formula  symmetry  system  theory  remark  ionization potential (IP) [eV]  expt.
Sc2WO6  P42/mnm  (110) surface  r2SCAN  -  7.4  -
monoclinic CdSb2S4  C2/m, monoclinic  (001) facet  r2SCAN  -  5.7  -
MnTeO3  Pnma  (001) surface  r2SCAN+U  -  5.5  -
cubic KNa2Sb  Fm-3m, cubic  (111) facet  r2SCAN+rVV10  -  2.2  -
tetragonal TlAsO4 (thallium(III) arsenate)  I41/a, tetragonal  (001) facet  r2SCAN+rVV10  -  8.2  -
monoclinic LiNi3AlO5  C2/m, monoclinic  (151) facet  r2SCAN+U  -  5.2  -
monoclinic Ca5VO6  C2/m, monoclinic  (131) facet  r2SCAN  -  1.6  -
wurtz-kesterite Ag2ZnSiS4  -  (010) facet  r2SCAN  -  6.1  -
InGa2AlO6  P-1  (010) surface  r2SCAN  -  6.8  -
Sr2CdP2  Cmc21  (130) surface  r2SCAN  -  3.4  -
alpha-cesium chloride  -  (110) facet  r2SCAN  -  5.7  CsCl (Pm-3m): ionisation energy 7.71 eV (photoelectric threshold)
BiMnGaO5  Pbam  (100) surface  r2SCAN+U  -  5.8  -
orthorhombic dysprosium aluminate  -  (121) facet  r2SCAN+rVV10  4f levels left out  6.7  -
tetragonal Ca2Ga2SiO6(OH)2  I-42m, tetragonal  (100) facet  r2SCAN+rVV10  -  6.0  -
rock-salt calcium telluride  Fm-3m, cubic  (100) facet  r2SCAN  -  4.8  -
NiIrSbO6  P42nm  (110) surface  r2SCAN+U  -  6.7  -
Ca2BeSi2O7  P-421m  (101) surface  r2SCAN  -  6.1  -
orthorhombic Y3GaO6  Cmc21, orthorhombic  (110) facet  r2SCAN+rVV10  -  5.6  -
orthorhombic Hg2CdS3  Imm2, orthorhombic  (010) facet  r2SCAN  -  6.0  -
As2SeS2  R-3m  (0001) surface  r2SCAN+rVV10  -  5.9  -
spinel CdRh2O4  -  (100) facet  r2SCAN  -  4.2  -
orthorhombic Co2FeO4 (iron cobaltite)  Imma, orthorhombic  (110) facet  r2SCAN  -  4.6  -
tetragonal AgZn2InS4  I-42m, tetragonal  (102) facet  r2SCAN  -  5.9  -
HgBeSe2  I-42d  (102) surface  r2SCAN+rVV10  -  5.9  -